Computed values

Ag substituting for Cu at the (211) twin boundary in θ-CuAl2, one solute atom per 0.74 nm² by DFT-r2SCAN (remark: not checked against measurements) -> segregation energy at the most stable site, relative to a substitutional site in bulk CuAl2 (negative = favorable segregation) -0.17 eV
bare a-InGaZnO4, band of the symmetric Zn-C stretch of CH3 bonded to two Zn (one mode per cell) at the reacting site after the step AlMe2* → AlMe* + Me* (earlier: AlMe3 monomer dissociates at its bond to Me), 1.2 nm² cell by r2SCAN+rVV10 (remark: one small patch, and a learned potential made the glass; the product may have lower forms) -> average length of the stretching bonds 2.067 angstrom, axial component of the bond's Cartesian interatomic force constant 5.4 eV/Å²
otherwise H-terminated Si(110), band of the bend of SiH bonded to three Si (4 modes per cell) beside the reacting site before the step AsH3(g) → AsH2* + H* (at two bonded surface atoms (bare Ge and bare Ge)), 1.3 nm² cell by DFT-PBEsol -> intensity-weighted average harmonic wavenumber 590 cm^-1
hydroxylated α-Al2O3(1-102) with terminal and bridging OH densities of 4.1 and 4.1 nm⁻² respectively, ordered monolayer of the silanetriol C4H12O3Si (O-H* + R-Si(OH)3 → O-Si(OH)2R* + H2O, R = butyl), 4.11 molecules per nm², 1 per cell by rev-vdW-DF2 (remark: this kind of calculation missed its lab check; such changes were mostly too negative; the silanes aren't cross-linked) -> work function shift relative to the uncoated surface, from the vacuum potential step in the absence of band bending -0.02 eV
Si2N2O (space group Cmc2_1), sinoite structure, axes c < b < a, in shear on (100) along [001], other stresses relaxed by DFT-r2SCAN -> separation of the silicon–oxygen neighbours most extended by the load when sheared to 17.5% strain 1.643 angstrom, separation of the silicon–oxygen neighbours most extended by the load when sheared to 21% strain 1.650 angstrom, separation of the silicon–oxygen neighbours most extended by the load when sheared to 24.5% strain 1.659 angstrom, separation of the silicon–oxygen neighbours most extended by the load when sheared to 28% strain 1.670 angstrom, separation of the silicon–oxygen neighbours most extended by the load when sheared to 31.5% strain 1.686 angstrom, separation of the silicon–oxygen neighbours most extended by the load when sheared to 32.4% strain 1.692 angstrom
reaction Ir(C2H4)2(Cp)* → Ir(C2H4)2* + (Cp)* on Ir(211) precovered with 1.6 (Cp) per nm², 1.82 nm² cell by rev-vdW-DF2 (remark: this method missed its lab check on clean surfaces' barriers; the barrier may be too high, as the path starts above the reactants' lowest state; the saddle has no imaginary mode on a rigid slab) -> Ea,app (from the gas-phase reactant) -2.67 eV, difference in gas-referenced transition-state energy between the covered and clean surfaces (covered − clean) 2.23 eV
amorphous HfO2 on an amorphous Al2O3 substrate, O atom (bonded to 3 Al at 1.79 to 1.89 Å; 7.6 Å from the defect's centre; 2.8 Å into the amorphous Al2O3 from the interface) at interstitial H (charge -1; 2.3 Å into the amorphous HfO2 from the interface) in a stack by HSE06 ΔSCF (remark: atoms' shifts narrowly missed their lab check; one small model of the interface) -> O 1s chemical shift relative to the same atom in the absence of the defect -0.12 eV
Si3H8 adsorbed on the Si-terminated Mo3Si(110) surface pre-covered by 7.4 Br nm⁻², 1.35 nm² cell by RPBE//rev-vdW-DF2 (remark: the same calculation in rev-vdW-DF2 missed its lab check on clean surfaces; it may split as it lands; it binds differently on the clean surface) -> adsorption energy difference from the bare surface (positive if weaker) 1.19 eV
α-AlF3(11-20), ligand transfer F* + B(CH3)3 → CH3* + BF(CH3)2, which hands CH3 to a top Al atom (originally bonded to 5 F), 1.39 nm² cell by r2SCAN+rVV10 -> Bader charge of the reacting Al at the TS 2.61 e, Bader charge of the reacting F at the TS -0.90 e, Bader charge of the reacting B at the TS 2.13 e, Bader charge of the reacting C at the TS -0.75 e
amorphous In-Ga oxide (In:Ga = 2:1), In atom (bonded to 5 O at 2.05 to 2.41 Å), defect-free, quenched sample 3 by HSE06 on r2SCAN geometries (remark: such values missed their lab check, which had only other elements; a learned potential made the glass) -> indium-115 quadrupolar coupling C_Q -358 MHz
AlSb, Sc-on-Al substitution by r2SCAN+rVV10 with HSE06 band edges -> only thermodynamically stable charge state 0.00 e
monoclinic Ga2O3, complex formed by a S-on-O substitution and a vacant Ga site, on the Ga site with 4 O neighbours at a mean 1.84 Å and the O site with 3 Ga neighbours at a mean 1.91 Å, net spin 1 μB at charge -2 and 0 μB at charge -3 by HISS (remark: one charge is never the lowest (negative U); such values missed their lab check) -> free-to-bound emission linewidth at 0 K (electron capture in charge state -2) 0.52 eV
Ni3Si (space group Pm-3m), Nb interstitial by PBEsol on r2SCAN geometries (remark: not checked against measurements; a lower, disordered structure isn't counted; it pushes an atom of Ni off its site) -> E_sol(Nb) vs. bulk Nb 4.24 eV
low-cristobalite SiO2(101) with 4.9 single silanol groups per square nanometre, reaction O-CrO2Cl* + H2O → O-CrO2(OH)* + HCl (co-reactant's ligand exchange; following O-H* + CrO2Cl2 → O-CrO2Cl* + HCl; the grafted Cr is bonded to one O of the surface), 1.63 nm² cell by transition-state theory on HSE06-D3(BJ)//r2SCAN+rVV10 (remark: r2SCAN+rVV10 missed its lab check on barriers; the products lie above the transition state) -> log10 k_ads→TS (k in s⁻¹) at 300 °C 5.8, log10 k_ads→TS (k in s⁻¹) at 400 °C 6.9
monoclinic HfO2, complex formed by an Al-on-Hf substitution and a Nb-on-Hf substitution, in its lowest form at each charge by DFT-r2SCAN (remark: the pair may not be bound; the supercell may bias an open shell's anisotropy; not checked against measurements) -> formation energy shift per percent of tensile biaxial (001) strain, q = -2, at EF = EV 99 meV/%, formation energy change per unit tensile strain under [100] uniaxial stress, q = -2, EF at the valence band maximum -87 meV/%
clean Co(0001), ordered monolayer of the alkyne C12H5F17 (R-C≡CH → RCC* + ½ H2, R = 1H,1H,2H,2H-perfluorodecyl), 2.72 molecules per nm², 1 per cell by BEEF-vdW on rev-vdW-DF2 geometries (remark: not checked against measurements; uncertain by about 0.2 μB) -> Δμ_spin of the ferromagnetic slab (coated − uncoated) -1.2 μB per molecule
amorphous In-Ga mixed oxide with a molar In-to-Ga ratio of 1:5, Ga atom (bonded to 4 O; 2.87 Å from the defect) at an O vacancy holding one H (charge +1; as H on metal; the missing O was bonded to 1 In and 2 Ga; nearest metals Ga at 1.6 Å, In at 2.3 Å, Ga at 2.7 Å, Ga at 2.9 Å and Ga at 3.2 Å) by LAK on r2SCAN geometries (remark: such values missed their lab check; a learned potential made the glass; includes a lasting rearrangement of the glass) -> ⁷¹Ga quadrupolar coupling constant C_Q 25.6 MHz
cubic diamond (C), Ni at a substitutional site, charge -2, spin 1, about C3v symmetry, nucleus: C with 3 C at 1.48 to 1.50 Å and 1 Ni at 1.78 Å, 1.78 Å from the atom with the most spin, mean of 3 alike by DFT-HSE06 -> isotropic HFCC for ¹³C 12.3 MHz, ¹³C anisotropic hyperfine parameter b (A∥ = a + 2b) 10.1 MHz, spin density integrated over the atom's Voronoi cell 0.149 electrons, net s-electron spin within the atom's projector augmented-wave sphere 0.006 electrons, PAW-sphere p spin population of the atom 0.093 electrons
clean Nb(110), ordered monolayer of the thiol C10H5F17S (R-SH → RS* + ½ H2, R = 1H,1H,2H,2H-perfluorodecyl), 3.72 molecules per nm², 2 per cell by r2SCAN+rVV10 on rev-vdW-DF2 geometries (remark: not checked against measurements) -> SAM formation energy per molecule vs the unfunctionalized surface and gas-phase precursor (negative if exothermic) -3.82 eV, substrate workfunction (WF) before SAM deposition 4.66 eV
In2O3 (Ia-3) with B on 3.12% of the In sites (9.5×10²⁰ cm⁻³), periodic array of neutral dopants, site beside 6 O, at the undoped r2SCAN lattice, site symmetry 1, no spin-orbit coupling by HSE06 on r2SCAN geometries (remark: not checked against measurements; another form is close in energy, and other methods may prefer it) -> rms electron–impurity matrix element times supercell volume at momentum transfer 0.62 Å⁻¹, 1.21 eV from the band edge 77 eV Å³
amorphous In-Ga oxide (In:Ga = 1:1), O atom (bonded to 2 In and 1 Ga; 2.62 Å from the defect) at an O vacancy holding one H (charge +1; as H on metal; the missing O was bonded to 1 In and 2 Ga; nearest metals Ga at 1.9 Å, In at 2.3 Å, Ga at 2.8 Å, In at 3.5 Å and In at 3.6 Å) by LAK on r2SCAN geometries (remark: such values missed their lab check; a learned potential made the glass) -> electric quadrupole coupling constant C_Q of the O-17 nucleus 4.89 MHz
wurtzite GaN (space group P63mc), As on N's site next to B on Ga's site, net spin 0 μB at charge +2 and 1 μB at charge +1 by DD-r2SCAN + one-dimensional multiphonon theory with HSE06 coupling (remark: one vibration describes it poorly; such values missed their lab check badly, and real capture can be far faster) -> direct multiphonon hole capture cross-section at 300 K, charge state +1 8.3e-16 cm²
near-interface O vacancy in polar-face SiO2/4H-SiC interface model 3, 0.6 Å into the amorphous SiO2 from interface 2, the C face, (000-1), of 4H-SiC against SiO2, total charge 0, reaction: Si-C + HF → Si-F + H-C by r2SCAN+rVV10 (remark: one path at one site in one model; may include a change elsewhere in the stack; not checked against measurements) -> forward activation energy 2.48 eV, activation energy for the reverse reaction, Ea,r 3.29 eV, EFS − EIS -0.81 eV
Ta5N6 (space group P63/mcm), Cr on Ta's site, the lowest of the inequivalent sites by RPBE on r2SCAN geometries (remark: not checked against measurements) -> defect formation energy of dissolved Cr, chemical potentials fixed by bulk Cr and bulk Ta 0.61 eV
monoclinic ZrO2, C-on-O substitution, on the O site with 3 Zr neighbours at a mean 2.09 Å, net spin 0 μB at charge +4 and 1 μB at charge +3 by DFT-r2SCAN (remark: it has rearranged away from the named sites; the host also self-traps holes; such barriers missed their lab check, and real ones can be far lower) -> classical hole capture barrier at charge +3 from the configuration coordinate diagram 0.09 eV, activation barrier for capture of a hole at charge +3, Marcus model 0.09 eV
V_In + 2 H near the a-HfO2/a-In2O3 interface, 3.0 Å into the amorphous In2O3 from interface 1 by DFT-HSE06 (remark: one site in one model; a metastable level; the glass itself may hold the carrier; includes a wider rearrangement of the stack; this method missed its lab check) -> thermodynamic transition level ε(+3/+2) relative to the valence band maximum of amorphous In2O3 1.66 eV, thermodynamic transition level ε(+2/+1) relative to the valence band maximum of amorphous In2O3 0.03 eV, thermodynamic transition level ε(0/-1) relative to the valence band maximum of amorphous In2O3 1.10 eV
Cu on Ga's site near the interface of amorphous Al2O3 on amorphous InGa3Zn2O8, 0.4 Å into the amorphous InGa3Zn2O8 from interface 1, at a site bonded to 4 O by DFT-HSE06 (remark: one site in one model; a metastable level; the glass itself may hold the carrier; includes a wider rearrangement of the stack; involves a charge at which the stack's own anions bond to each other; not converged with the cell's size; an unsure charge correction; a broken-symmetry spin state; its depth differs with its charge; includes rebonding) -> vertical CTL (+4 → +3) referenced to the VBM of a-InGa3Zn2O8 2.24 eV, configuration-coordinate difference ΔQ between the +4 and +3 charge states 16.2 amu^½ Å
adsorbed cyclo[C(CH3)(SiCl3)CHCHCHCH] → adsorbed methylcyclopentadienyl + adsorbed SiCl3 on ZrSi2(021), Si-terminated, axes c < a < b by RPBE//rev-vdW-DF2 (remark: not checked against measurements) -> ΔE_rxn (species adsorbed separately) -0.90 eV
surface-bound CH3N(CH3)CH2CHN(CH3)CH3 on aluminum-terminated NiAl(100) by optB88-vdW//rev-vdW-DF2 (remark: the same calculation in rev-vdW-DF2 missed its lab check) -> ΔEf (vs. CH4(g), NH3(g), H2(g)) 3.71 eV
a-InGaZnO (In:Ga:Zn = 3:2:1), O atom (bonded to 1 In, 2 Ga and 1 Zn at 1.88 to 2.25 Å), defect-free, quenched sample 5 by DFT-r2SCAN (remark: such values missed their lab check; a learned potential made the glass) -> electric quadrupole coupling constant C_Q of the O-17 nucleus 3.71 MHz, electric-field-gradient (EFG) asymmetry η 0.34
clean Ru(0001), band of the symmetric Ru-Al stretch of Al bonded to two C and three Ru (mixed with the motion of the slab's own bonds; one mode per cell) at the reacting site after the step AlMe3 → AlMe2* + Me*, 1.0 nm² cell by r2SCAN+rVV10 (remark: the product may have lower forms) -> average length of the stretching bonds 2.520 angstrom, axial component of the bond's Cartesian interatomic force constant 4.4 eV/Å², relative contribution of the named vibration to the band 43 %
4H-SiC (space group P63mc), interstitial Ag, 4H polytype, charge 0, spin 1/2, about Cs symmetry, nucleus: Si with 4 C at 1.85 to 1.91 Å and 1 Si at 2.44 Å, 2.44 Å from the atom with the most spin by DFT-HSE06 (remark: this charge is never the stable one) -> spin density integrated over the atom's Voronoi cell 0.046 electrons, net s-electron spin within the atom's projector augmented-wave sphere 0.003 electrons, PAW-sphere p spin population of the atom -0.001 electrons, d contribution to the site's PAW-sphere spin magnetisation 0.016 electrons